DFT results

Q: What does r²SCAN+U give for ZnCoO3 [C2/c]?
A: The elastic tensor component C46 is 3.6 GPa.

Q: What does r2SCAN give for BaCuF6 [R-3m, no. 166]?
A: The elastic tensor component C11 is 72.6 GPa, the elastic tensor component C12 is 60.4 GPa, the elastic tensor component C13 is 31.7 GPa, the elastic tensor component C33 is 84.6 GPa, the elastic tensor component C44 is 13.5 GPa and the elastic tensor component C14 is -9.5 GPa.

Task: estimate the r2SCAN result for Sr2NiHfS5 [Cmc2_1, no. 36].
Answer: elastic tensor component C44 21.4 GPa, elastic tensor component C55 29.9 GPa and elastic tensor component C66 30.1 GPa

Task: estimate the r²SCAN+U result for MoP4O12 [C2/c, no. 15].
Answer: elastic tensor component C11 52.7 GPa, elastic tensor component C12 27.5 GPa, elastic tensor component C13 17.7 GPa, elastic tensor component C22 81.0 GPa, elastic tensor component C23 55.6 GPa and elastic tensor component C33 101 GPa

Q: What does r2SCAN give for YNiGa4 [Cmcm, no. 63]?
A: The elastic tensor component C44 is 44.4 GPa, the elastic tensor component C55 is 68.9 GPa and the elastic tensor component C66 is 50.9 GPa.

Task: estimate the r2SCAN result for SrRu2Si2 [Fddd, no. 70].
Answer: elastic tensor component C11 124 GPa, elastic tensor component C12 76.3 GPa, elastic tensor component C13 118 GPa, elastic tensor component C22 226 GPa, elastic tensor component C23 86.0 GPa and elastic tensor component C33 213 GPa

Task: estimate the r2SCAN result for Ag3(NO3)2(N3) [Cmc2_1, no. 36].
Answer: elastic tensor component C44 13.5 GPa, elastic tensor component C55 3.8 GPa and elastic tensor component C66 3.6 GPa

Task: estimate the r2SCAN result for Pd5CuAg4 [P4/mmm, no. 123].
Answer: elastic tensor component C11 210 GPa, elastic tensor component C12 90.9 GPa, elastic tensor component C13 133 GPa, elastic tensor component C33 173 GPa, elastic tensor component C44 70.0 GPa and elastic tensor component C66 30.6 GPa